Calculations on an Y atom occupying a Ti lattice site (15-fold site) in Ti-Sn compound Ti₅Sn₃ (P6₃/mcm) (1 in every 20 substituted) with r2SCAN meta-GGA yield a substitution energy of -0.47 eV. Calculations on a P atom occupying an O lattice site (site 5 of 5) in lead zirconium oxide (PbZrO₃) (Pbam) (1 in every 24 substituted) with MACE-MPA-0 (machine-learned potential) yield a substitution energy of 5.24 eV. With r2SCAN meta-GGA, we obtain for In substituting for Ti in TiCr2 (Fd-3m) (1 in 8) a substitution energy of 1.15 eV. Calculations on a Zr atom occupying a Ca lattice site in calcium palladium copper phosphide (Ca₂PdCuP₂) (P6̄m2) (1 in every 18 substituted) with r2SCAN meta-GGA (remark: doubtful) yield a substitution energy of 0.14 eV. With N12, we obtain for Sb substituting for Co in L10 CoPt (P4/mmm) (1 in 16) (remark: doubtful: it includes the strain energy of another functional's geometry) a substitution energy of -0.46 eV. Calculations on a Nb atom occupying an Ag lattice site in α′-Ag₃In (Pm3̄m) (1 in every 24 substituted) with r2SCAN meta-GGA (remark: doubtful) yield a substitution energy of 1.00 eV. With HSE06 hybrid DFT, we obtain for a Ni atom occupying a Pt lattice site (11-fold site) in platinum silicide (Pt₂Si) (P31m) (1 in every 18 substituted) a substitution energy of 0.37 eV. With r2SCAN+rVV10, we obtain for a B atom occupying a C lattice site (site 4 of 4) in C₃GeSi₃Sn (C2) (1 in every 12 substituted) a substitution energy of 0.34 eV. With DFT (PBEsol), we obtain for In substituting for Zr in Rb2ZrCl4Br2 (C2/m) (1 in 4) a substitution energy of 5.37 eV. Calculations on a Rh atom occupying a Co lattice site in Mo-Ir-Co compound MoIr₂Co (Cmcm) (1 in every 8 substituted) with DFT (PBEsol) yield a substitution energy of -0.15 eV. With DFT (PBEsol), we obtain for a Te atom occupying a Ta lattice site in trirutile-type NiO₆Ta₂ (1 in every 8 substituted) a substitution energy of 7.14 eV. With DFT (PBEsol), we obtain for a Fe atom occupying an Ir lattice site in manganese iridium cobalt germanide (MnIrCoGe) (F4̄3m) (1 in every 8 substituted) a substitution energy of -0.12 eV. With r2SCAN+rVV10, we obtain for a Cr atom occupying a Pt lattice site in L12 Cu₃Pt (1 in every 8 substituted) a substitution energy of 1.19 eV. With DFT (PBEsol), we obtain for a Hf atom occupying a Pd lattice site in Pd-Al compound PdAl (P2₁3) (1 in every 16 substituted) (remark: doubtful) a substitution energy of 2.41 eV. With vdW-DF, we obtain for a K atom occupying a Ba lattice site in Ba-Pt-Ga compound BaPt₂Ga₂ (I4/mmm) (1 in every 5 substituted) (remark: doubtful: it includes the strain energy of another functional's geometry) a substitution energy of 1.68 eV. With r2SCAN meta-GGA, we obtain for a Rb atom occupying a Ba lattice site in Ba₃Bi₂Na₃Sb (P31m) (1 in every 9 substituted) a substitution energy of 1.87 eV.